{"formula": "orthorhombic MgGa2Se4", "sg": "Cmcm", "xc": "DFT (PBEsol)", "volume [Å³ per atom]": 20}
{"formula": "orthorhombic YPt2Zn3", "sg": "Imm2", "xc": "MACE-MPA-0 (machine-learned potential)", "volume [Å³ per atom]": 17}